{"compound": "TiN", "method": "r2SCAN", "density [g/cm³]": 5.42, "energy above competing phases [meV/atom]": -67, "cohesive energy [eV/atom]": 6.68, "states at Fermi level [per eV per atom]": 0.41, "observed": "density = 5.4 g/cm³ (face-centred cubic, 298 K), cohesive energy = 6.7 eV per atom (rock-salt)"}
{"compound": "RbScO₂", "space_group": "R3̄m", "method": "G₀W₀@r²SCAN (with r²SCAN's spin-orbit coupling added)", "calculated least direct gap by G0W0 with spin-orbit coupling [eV]": 6.19, "calculated excess of the least direct gap over the band gap by G0W0 with spin-orbit coupling [eV]": 0.42}
{"compound": "Mn2FeAl", "space_group": "Imm2", "method": "r2SCAN", "volume [Å³/atom]": 12.9}
{"compound": "CoSn₂O₅", "space_group": "Cmcm", "method": "r²SCAN+U", "shear modulus [GPa]": 62.3, "Young's modulus [GPa]": 166}
{"compound": "Cu₃Mo₂O₉", "space_group": "P1̄", "system": "(010)-oriented surface", "method": "r2SCAN", "surface energy [J/m2]": 0.47}
{"compound": "CuFeO₃", "space_group": "R3̄", "method": "r²SCAN+U", "volume [Å³/atom]": 9.8}
{"compound": "ScIn", "space_group": "P4/mmm", "system": "temperature: 1600", "method": "PET-OMat, by heating in classical dynamics", "temperature of its mean structure's first change of symmetry in dynamics under a universal potential [K]": 1200}
{"compound": "MnC6O2N6H8", "space_group": "C2/m", "system": "transition: Néel", "method": "HSE06 fit to orders", "mean-field Néel temperature by the fit to orders in HSE06 [K]": 3, "Curie-Weiss temperature by the fit to orders in HSE06 [K]": -4, "magnon bandwidth by the fit to orders in HSE06 [meV]": 0.000, "magnon speed by the fit to orders in HSE06 [km/s]": 0.4}
{"compound": "CaCN₂", "space_group": "R3̄m", "method": "AFQMC on cohesion (with the RPA's size correction)", "cohesive energy by AFQMC [eV per atom]": 5.71, "share of the cohesive energy that comes from correlation [%]": 36}
{"compound": "MgCo3O6", "space_group": "C2/m", "method": "r2SCAN", "density [g/cm³]": 5.10, "energy above competing phases [meV/atom]": 23, "cohesive energy [eV/atom]": 4.89, "states at Fermi level [per eV per atom]": 0.27}
{"compound": "LaMnB", "space_group": "P4/nmm", "method": "r2SCAN", "volume [Å³/atom]": 19.6}
{"compound": "GeSiS4", "space_group": "I-4", "method": "HSE06", "calculated least direct gap [eV]": 3.81, "calculated band gap with spin-orbit coupling [eV]": 3.57}
{"compound": "C₇H₄OClF", "space_group": "P2₁/c", "method": "HSE06+D3", "calculated band gap [eV]": 4.31}
{"compound": "NaInO", "space_group": "Cmcm", "method": "the RPA on the volume (on PBEsol's orbitals)", "volume by the RPA [Å³ per atom]": 17.06}
{"compound": "Ca₃Mo₂O₇", "space_group": "Cmc2₁", "method": "r2SCAN", "net magnetic moment [μB/atom]": 0.00}
{"compound": "AuGa", "space_group": "Pnma", "method": "revTPSS", "density [g/cm³]": 12.91, "states at Fermi level [per eV per atom]": 0.24}